Calculated properties

Fe2PtNi (Pmmm), -1.6% biaxial strain in the (010) plane; WC; net spin moment: 1.6 μ_B/atom
zinc-blende GaAs, uniaxial strain ∥ [111]: -4.5%, transverse dimensions constant; PBE+D3(BJ); calculated band gap: 0.5 eV [experimental value: unstrained GaAs (cubic, F-43m): band gap = 1.4 eV (298 K)]
Al₂NP (P6̄m2), under an applied pressure of 4 GPa; DFT-LDA; calculated band gap: 0.0 eV
ordered Na₁.₅Li₀.₅O (Pn3̄m); DFT (PBEsol) (remark: doubtful); directionally averaged hole effective mass (harmonic mean): 1.410 m0